Computed values

formula, symmetry, case, functional, quadrupole coupling constant C_Q(²⁷Al) [MHz], net spin within the atom's Voronoi cell [electrons]
wurtzite aluminum nitride, -, "defect pair of the H interstitial and Zr replacing Al, charge -1, spin 1/2, about Cs symmetry, nucleus: Al with 4 N at 1.85 to 1.91 Å, 3.06 Å from the atom with the most spin", r2SCAN on HSE06 geometries, 1.37, 0.015
alpha-Al2O3, R-3c, "Re on Al's site, charge +2, spin 1, about C1 symmetry, nucleus: Al with 6 O at 1.81 to 2.05 Å, 2.9 Å from the atom with the most spin", DD-PBE0 on HSE06 geometries, -3.70, 0.003